Simulation summary

When In$_{4}$Sb$_{3}$P in P$\bar{4}$3m is calculated with DFT (PBEsol), the Vickers hardness (empirical estimate) is 3.381 GPa, the longitudinal speed of sound in a polycrystal is 3.760 km/s, the transverse speed of sound in a polycrystal is 2.024 km/s and the elastic Debye temperature is 210.8 K.
We ran DFT-LDA on zinc-blende InN and found that its Vickers hardness (empirical estimate) is 8.460 GPa, its longitudinal speed of sound in a polycrystal is 5.579 km/s, its transverse speed of sound in a polycrystal is 2.802 km/s and its elastic Debye temperature is 379.4 K. Experiment gives InN (wurtzite, P63mc) a Knoop hardness of 1140 kgf/mm² and a Debye temperature of 660 K (calorimetric, calorimetry).
When zinc-blende GaSb in F-43m is calculated with RPBE+D3, the Vickers hardness (empirical estimate) is 4.458 GPa, the longitudinal speed of sound in a polycrystal is 4.040 km/s, the transverse speed of sound in a polycrystal is 2.342 km/s and the elastic Debye temperature is 250.3 K. Experiment gives GaSb (F-43m) a Knoop hardness of 450 kgf/mm² (300 K), a longitudinal speed of sound of 4.3 km/s, a transverse speed of sound of 2.52 km/s and a Debye temperature of 265 K.
When diamond cubic Si in Fd-3m is calculated with GFN1-xTB (tight binding), the Vickers hardness (empirical estimate) is 7.112 GPa, the longitudinal speed of sound in a polycrystal is 8.319 km/s, the transverse speed of sound in a polycrystal is 4.712 km/s and the elastic Debye temperature is 556.9 K. Experimentally, it has a microindentation hardness of 1100 kgf/mm² (293 K, as cast), a longitudinal speed of sound of 9.05 km/s, a transverse speed of sound of 5.84 km/s (approximate, anisotropic) and a Debye temperature of 630 K (approximate value).
We ran DFT-LDA on Sn$_{5}$C$_{3}$ in P$\bar{4}$3m and found that its Vickers hardness (empirical estimate) is 7.937 GPa, its longitudinal speed of sound in a polycrystal is 4.962 km/s, its transverse speed of sound in a polycrystal is 2.769 km/s and its elastic Debye temperature is 343.6 K.
When zinc-blende AlP is calculated with GFN1-xTB (tight binding), the Vickers hardness (empirical estimate) is 5.719 GPa, the longitudinal speed of sound in a polycrystal is 7.333 km/s, the transverse speed of sound in a polycrystal is 4.114 km/s and the elastic Debye temperature is 490.2 K. Experimentally, AlP (F-43m) has a microindentation hardness of 5.5 GPa and a Debye temperature of 687 K (300 K).
When Al$_{4}$Sb$_{3}$P in P$\bar{4}$3m is calculated with MACE-MPA-0 (machine-learned potential), the Vickers hardness (empirical estimate) is 4.352 GPa, the longitudinal speed of sound in a polycrystal is 5.008 km/s, the transverse speed of sound in a polycrystal is 2.736 km/s and the elastic Debye temperature is 302.1 K.
When Ge is calculated with DFT (PBE), the Vickers hardness (empirical estimate) is 6.650 GPa, the longitudinal speed of sound in a polycrystal is 4.858 km/s, the transverse speed of sound in a polycrystal is 2.958 km/s and the elastic Debye temperature is 337.4 K. In the lab, it shows a microindentation hardness of 800 kgf/mm², or 7.85 GPa (single crystal), a longitudinal speed of sound of 5.5 km/s (single crystal), a transverse speed of sound of 3.2 km/s (cubic) and a Debye temperature of 370 K (diamond).
When alpha-Sn is calculated with SevenNet-l3i5 (machine-learned potential), the Vickers hardness (empirical estimate) is 0.900 GPa, the longitudinal speed of sound in a polycrystal is 2.548 km/s, the transverse speed of sound in a polycrystal is 1.055 km/s and the elastic Debye temperature is 106.9 K. In the lab, it shows a Debye temperature of 210 K (gray, calorimetric, low-temperature limit). In the lab, Sn (I41/amd) shows a Vickers hardness of 0.05 GPa, a longitudinal speed of sound of 3300 m/s (293 K) and a transverse speed of sound of 1.67 km/s (293 K, isotropic solid).
When GaP is calculated with GFN1-xTB (tight binding), the Vickers hardness (empirical estimate) is 5.963 GPa, the longitudinal speed of sound in a polycrystal is 5.718 km/s, the transverse speed of sound in a polycrystal is 3.262 km/s and the elastic Debye temperature is 382.2 K. Measurements on GaP (F-43m) find a Knoop hardness of 9.45 GPa (25 g load, varies by ±1550 MPa with indenter orientation), a longitudinal speed of sound of 6.32 km/s (298 K), a transverse speed of sound of 3.75 km/s and a Debye temperature of 445 K (zincblende).
We ran AM05 on GaIn$_{3}$As$_{4}$ in P$\bar{4}$3m (remark: doubtful: the k-mesh, or the interpolation on it, may be too coarse) and found that its Vickers hardness (empirical estimate) is 3.287 GPa, its longitudinal speed of sound in a polycrystal is 4.008 km/s, its transverse speed of sound in a polycrystal is 2.002 km/s and its elastic Debye temperature is 222.1 K.
When In$_{4}$PN$_{3}$ in P$\bar{4}$3m is calculated with DFT (PBE) (remark: doubtful), the Vickers hardness (empirical estimate) is 5.849 GPa, the longitudinal speed of sound in a polycrystal is 4.995 km/s, the transverse speed of sound in a polycrystal is 2.539 km/s and the elastic Debye temperature is 321.0 K.
When Ga$_{4}$P$_{3}$N in P$\bar{4}$3m is calculated with GFN1-xTB (tight binding), the Vickers hardness (empirical estimate) is 6.096 GPa, the longitudinal speed of sound in a polycrystal is 5.617 km/s, the transverse speed of sound in a polycrystal is 3.183 km/s and the elastic Debye temperature is 387.6 K.
When InSb is calculated with DFT (PBE), the Vickers hardness (empirical estimate) is 2.902 GPa, the longitudinal speed of sound in a polycrystal is 3.404 km/s, the transverse speed of sound in a polycrystal is 1.890 km/s and the elastic Debye temperature is 188.9 K. In experiments on it, the Knoop hardness is 2.2 GPa (sphalerite, 25 g load), the longitudinal speed of sound is 3.7 km/s, the transverse speed of sound is 1.91 km/s (293 K) and the Debye temperature is 203 K.
When Al4AsP3 in P-43m is calculated with PET-OMAD-S (machine-learned potential), the Vickers hardness (empirical estimate) is 6.103 GPa, the longitudinal speed of sound in a polycrystal is 6.976 km/s, the transverse speed of sound in a polycrystal is 3.854 km/s and the elastic Debye temperature is 463.1 K.
When In4As3P in P-43m is calculated with DFT-LDA, the Vickers hardness (empirical estimate) is 4.357 GPa, the longitudinal speed of sound in a polycrystal is 4.273 km/s, the transverse speed of sound in a polycrystal is 2.288 km/s and the elastic Debye temperature is 253.8 K.
We ran SevenNet-0 (machine-learned potential) on Ga$_{4}$PN$_{3}$ in P$\bar{4}$3m and found that its Vickers hardness (empirical estimate) is 6.200 GPa, its longitudinal speed of sound in a polycrystal is 5.269 km/s, its transverse speed of sound in a polycrystal is 2.816 km/s and its elastic Debye temperature is 387.6 K.
We ran GFN1-xTB (tight binding) on Ga$_{4}$As$_{3}$P in P$\bar{4}$3m and found that its Vickers hardness (empirical estimate) is 4.809 GPa, its longitudinal speed of sound in a polycrystal is 4.685 km/s, its transverse speed of sound in a polycrystal is 2.602 km/s and its elastic Debye temperature is 300.9 K.
We ran PET-MAD-S 1.6 (machine-learned potential) on cubic BAs in F-43m and found that its Vickers hardness (empirical estimate) is 18.06 GPa, its longitudinal speed of sound in a polycrystal is 7.451 km/s, its transverse speed of sound in a polycrystal is 4.796 km/s and its elastic Debye temperature is 655.4 K. As measured, BAs (F-43m) has a Knoop hardness of 1900 kgf/mm² (sphalerite) and a Debye temperature of 800 K (zincblende).
We ran DFT (PBEsol) on GaInSb$_{2}$ in P3m1 (remark: doubtful: the k-mesh, or the interpolation on it, may be too coarse) and found that its Vickers hardness (empirical estimate) is 3.621 GPa, its longitudinal speed of sound in a polycrystal is 3.720 km/s, its transverse speed of sound in a polycrystal is 2.064 km/s and its elastic Debye temperature is 216.6 K.
We ran MACE-MPA-0 (machine-learned potential) on GaAs and found that its Vickers hardness (empirical estimate) is 5.015 GPa, its longitudinal speed of sound in a polycrystal is 4.629 km/s, its transverse speed of sound in a polycrystal is 2.556 km/s and its elastic Debye temperature is 295.5 K. In the lab, it shows a Knoop hardness of 750 kgf/mm², or 7.35 GPa (50 g load), a longitudinal speed of sound of 5.15 km/s (acoustic velocity for backward Brillouin scattering), a transverse speed of sound of 3.35 km/s (single crystal, 300 K, piezoelectrically active shear mode) and a Debye temperature of 362 K (273.2 K, calorimetric).
We ran DFT (PBE) on GaIn$_{3}$Sb$_{4}$ in P$\bar{4}$3m (remark: doubtful) and found that its Vickers hardness (empirical estimate) is 2.759 GPa, its longitudinal speed of sound in a polycrystal is 3.418 km/s, its transverse speed of sound in a polycrystal is 1.844 km/s and its elastic Debye temperature is 187.7 K.
We ran PET-MAD-S 1.6 (machine-learned potential) on SiC$_{7}$ in P$\bar{4}$3m and found that its Vickers hardness (empirical estimate) is 53.99 GPa, its longitudinal speed of sound in a polycrystal is 15.73 km/s, its transverse speed of sound in a polycrystal is 10.27 km/s and its elastic Debye temperature is 1763 K.
We ran PET-OMAD-S (machine-learned potential) on Ga$_{4}$SbP$_{3}$ in P$\bar{4}$3m and found that its Vickers hardness (empirical estimate) is 6.139 GPa, its longitudinal speed of sound in a polycrystal is 5.153 km/s, its transverse speed of sound in a polycrystal is 2.955 km/s and its elastic Debye temperature is 348.8 K.
When Al$_{4}$P$_{3}$N in P$\bar{4}$3m is calculated with GFN1-xTB (tight binding), the Vickers hardness (empirical estimate) is 5.555 GPa, the longitudinal speed of sound in a polycrystal is 7.259 km/s, the transverse speed of sound in a polycrystal is 3.976 km/s and the elastic Debye temperature is 493.2 K.
We ran PET-OMAD-S (machine-learned potential) on In$_{4}$SbP$_{3}$ in P$\bar{4}$3m and found that its Vickers hardness (empirical estimate) is 4.167 GPa, its longitudinal speed of sound in a polycrystal is 4.285 km/s, its transverse speed of sound in a polycrystal is 2.329 km/s and its elastic Debye temperature is 256.3 K.
We ran DFT-LDA on zinc-blende SnC and found that its Vickers hardness (empirical estimate) is 15.89 GPa, its longitudinal speed of sound in a polycrystal is 6.330 km/s, its transverse speed of sound in a polycrystal is 3.843 km/s and its elastic Debye temperature is 510.0 K.
We ran DFT (PBE) on Sn$_{5}$Ge$_{3}$ in P$\bar{4}$3m and found that its Vickers hardness (empirical estimate) is 3.883 GPa, its longitudinal speed of sound in a polycrystal is 3.816 km/s, its transverse speed of sound in a polycrystal is 2.203 km/s and its elastic Debye temperature is 229.9 K.
We ran DFT (PBEsol) on Al$_{4}$AsN$_{3}$ in P$\bar{4}$3m (remark: doubtful: the k-mesh, or the interpolation on it, may be too coarse) and found that its Vickers hardness (empirical estimate) is 3.386 GPa, its longitudinal speed of sound in a polycrystal is 6.338 km/s, its transverse speed of sound in a polycrystal is 2.503 km/s and its elastic Debye temperature is 358.8 K.
When Al$_{4}$PN$_{3}$ in P$\bar{4}$3m is calculated with PBE+D3(BJ) (remark: doubtful), the Vickers hardness (empirical estimate) is 11.62 GPa, the longitudinal speed of sound in a polycrystal is 9.233 km/s, the transverse speed of sound in a polycrystal is 5.072 km/s and the elastic Debye temperature is 724.4 K.
When BN in F$\bar{4}$3m is calculated with PET-MAD-S 1.6 (machine-learned potential), the Vickers hardness (empirical estimate) is 55.75 GPa, the longitudinal speed of sound in a polycrystal is 15.59 km/s, the transverse speed of sound in a polycrystal is 10.24 km/s and the elastic Debye temperature is 1853 K. Measurements on it find a Knoop hardness of 46.09 GPa (cubic), a longitudinal speed of sound of 16420 m/s, or 16.42 km/s (zinc blende, average calculated from measured elastic moduli), a transverse speed of sound of 10780 m/s (zinc blende, average calculated from measured elastic moduli) and a Debye temperature of 1700 K (zincblende, derived from infrared spectrum, infrared spectroscopy).
We ran PET-OMat-S (machine-learned potential) on 3C-SiC in F$\bar{4}$3m and found that its Vickers hardness (empirical estimate) is 28.00 GPa, its longitudinal speed of sound in a polycrystal is 12.00 km/s, its transverse speed of sound in a polycrystal is 7.639 km/s and its elastic Debye temperature is 1143 K. Experiment gives it a microindentation hardness of 25.5 GPa (β), a longitudinal speed of sound of 11.2 km/s (cubic) and a Debye temperature of 1200 K (3C, quoted as acoustic-phonon Debye temperature, approximate). Experiment gives SiC (P63mc) a transverse speed of sound of 7.62 km/s (ceramic, pressureless sintered Regular Hexoloy, residual porosity, density 3.152 g/cm3, ultrasonic).